Within harmonic transition-state theory on RPBE//rev-vdW-DF2, the surface reaction Ir(CH2CHCH2)3(ads) + O(ads) → Ir(CH2CHCH2)2(CH2CHCH)(ads) + OH(ads) on Ir(111) bearing 7.4 preadsorbed O per nm² (1.61 nm² cell) (remark: the barrier may be far too high, as the path may not begin at the reactant's lowest pose; may be too fast, as any rise to the separated fragments isn't counted) is found to have a lg(kf/s⁻¹) at 200 °C, site-normalised, unit coverages of -3.6, a lg(kf/s⁻¹) at 300 °C, site-normalised, unit coverages of -0.7 and a lg(kf/s⁻¹) at 400 °C, site-normalised, unit coverages of 1.3. Within harmonic transition-state theory on RPBE//rev-vdW-DF2, the reaction CH3CH2OH* → CH3CH2O* + H* on Ru(0001) precovered with 2.9 TMM per nm² (1.02 nm² cell, tmm: trimethylenemethane) is found to have a log10 k_fwd (s⁻¹) at 200 °C of -4.0, a log10 k_fwd (s⁻¹) at 300 °C of -1.3, a log10 k_fwd (s⁻¹) at 400 °C of 0.6, a log10(k_rev/s⁻¹) at 300 °C, per site at unit coverages of 6.1 and a log10 of the reactive uptake coefficient at 300 °C, excluding site blocking by the layer of -17.9. Within harmonic transition-state theory on optB88-vdW//rev-vdW-DF2, the reaction Rh(EtCp)(chd)* + O* → Rh(cyclo[CH2CHCHCHCHCH])(EtCp)* + OH* on Rh(100) (chd: 1,3-cyclohexadiene) (remark: the same calculation in rev-vdW-DF2 missed its lab check on barriers) is found to have a lg(kf/s⁻¹) at 200 °C, site-normalised, unit coverages of -1.4, a lg(kf/s⁻¹) at 300 °C, site-normalised, unit coverages of 1.1 and a lg(kf/s⁻¹) at 400 °C, site-normalised, unit coverages of 2.9.